Simulation summary

Ti5MoMn6 (0 0 1) (space group No. 71), 12.5 Å thick film; DFT (PBEsol); mean NN distance: 2.501 Å; film thickness (nucleus to nucleus): 10.49 Å; smallest interatomic separation: 2.462 Å
Cs2GeF2Cl4 (1 0 0) (space group No. 139), 3.5 Å thick film; HSE06 hybrid DFT; mean NN distance: 2.381 Å; film thickness (nucleus to nucleus): 3.288 Å; smallest interatomic separation: 1.793 Å
In3Ga2PSb4 (11-20) (space group No. 160), 8.8 Å thick film; r2SCAN meta-GGA; mean NN distance: 2.641 Å; film thickness (nucleus to nucleus): 7.744 Å; smallest interatomic separation: 2.380 Å
tr6-CaSi2 (11-20), 5.8 Å thick film; r2SCAN meta-GGA; mean NN distance: 2.558 Å; film thickness (nucleus to nucleus): 4.263 Å; smallest interatomic separation: 2.330 Å
RhPdZnGa (1 1 0) (space group No. 99), 12.9 Å thick film; r2SCAN meta-GGA; mean NN distance: 2.549 Å; film thickness (nucleus to nucleus): 11.10 Å; smallest interatomic separation: 2.448 Å
NaCaP (1 1 0) (space group No. 216), 9.5 Å thick film; HSE06 hybrid DFT; mean NN distance: 2.850 Å; film thickness (nucleus to nucleus): 7.497 Å; smallest interatomic separation: 2.796 Å
AuCoS2 (11-20) (space group No. 166), 10.0 Å thick film; r2SCAN meta-GGA; mean NN distance: 2.217 Å; film thickness (nucleus to nucleus): 8.419 Å; smallest interatomic separation: 2.125 Å
Ir2NiGe4, slab model of the (001) surface, thickness t ≈ 11 Å (ordered-cell indices), Pt substitution at the outermost Ir sites; DFT (PBEsol); mean NN distance: 2.378 Å; thickness between the outermost atoms: 8.665 Å; minimum distance d_min from a substitution site to any atom in the rest of the slab: 2.457 Å